## BaBe2AsP (I4mm)
r²SCAN results
modulus of the beryllium nuclear quadrupole coupling e²Qq/h: 0.024 MHz
highest-frequency Be NQR line: 0.013 MHz
electric field gradient V_zz at As: -0.172 ×10²¹ V/m²
As quadrupolar asymmetry parameter η_Q: 0.00
modulus of the arsenic nuclear quadrupole coupling e²Qq/h: 1.30 MHz
highest-frequency As NQR line: 0.648 MHz

## YbRh2Si2 (I4/mmm, no. 139)
r²SCAN results
magnetization M: 0.05 Bohr magnetons per atom